Simulation summary

We ran r2SCAN meta-GGA on Ag [#166] and found that its resistivity times mean free path, ρλ (along c) is 8.825 10⁻¹⁶ Ω m².

We ran DD-r²SCANH on Au2 S4 W1 [#121] (at the lattice parameters of Ag2WS4) and found that its theoretical band gap is 1.68 eV.

When Au2 Cd1 Mg5 Pt4 [#139] (at a pressure of 5 GPa) is calculated with HSEsol, the volume is 15.5 Å³/atom.

We ran r²SCAN+D3(BJ)-ATM on KNa2ZnH5 [Immm] (-0.5% biaxial strain in the (001) plane) and found that its energy relative to the unstrained cell is 0.150 meV/atom and its mean in-plane stress, positive in tension is -0.388 GPa.

We ran DFT-LDA on Al3 As1 N1 P1 [#44] (at a pressure of 5 GPa) and found that its theoretical smallest direct gap is 0.591 eV.

When Ca1 F8 Pb3 [#221] is calculated with r2SCAN meta-GGA (remark: doubtful), the hole mass (harmonic mean over directions) is 2.465 m_e.

When Al1 As1 B1 N1 [#25] is calculated with HSE06 hybrid DFT, the transverse speed of sound in a polycrystal is 3.963 km/s and the elastic Debye temperature is 574.0 K.

We ran DFT (PBEsol) on Ga1 In1 S1 Te2 [#9] (ε_biax = -1% in the (001) plane) (remark: without LO-TO splitting) and found that its highest zone-center phonon frequency is 360 cm-1.

When Cd4 Pb1 S3 Te2 [#160] is calculated with DFT-LDA, the formation energy is -0.43 eV/atom.

We ran HSE06 hybrid DFT on Ge1 Mo1 O2 [#166] (-3% axial strain in the [11-20] direction) and found that its theoretical band gap is 0.00 eV.

When In1 Li1 S2 [#160] is calculated with DFT (PBEsol), the elastic constant C13 is 18.69 GPa, the elastic constant C33 is 50.18 GPa, the elastic constant C44 is 10.69 GPa, the Poisson's ratio (Hill average) is 0.321, the longitudinal speed of sound in a polycrystal is 4.043 km/s and the transverse speed of sound in a polycrystal is 2.077 km/s.

When As1 Na3 Sb2 Sr3 [#189] (at a pressure of 1.5 GPa) is calculated with DFT (PBEsol) (remark: doubtful), the static dielectric constant is 16.1.

We ran r2SCAN meta-GGA on PdSe2F [C2221] (+1% uniaxial strain along [100]) and found that its longest distance from Se to its first shell of neighbours is 2.829 Å and its mean transverse strain is -0.325 %.

We ran BEEF-vdW on CoAgTe4 [P2/m] (at 1.5 GPa) and found that its theoretical band gap is 0.00 eV.

When H1 Na1 Se1 [#11] is calculated with TASK, the mean electron effective mass is 0.72 m_e.

When Al5As2Sb3 [Imm2] is calculated with PET-OMAD-S (machine-learned potential), the shear modulus (Hill average) is 31.16 GPa, the Young's modulus (Hill average) is 78.98 GPa, the Poisson's ratio (Hill average) is 0.267, the Vickers hardness (empirical estimate) is 4.705 GPa, the longitudinal speed of sound in a polycrystal is 4.905 km/s and the transverse speed of sound in a polycrystal is 2.764 km/s.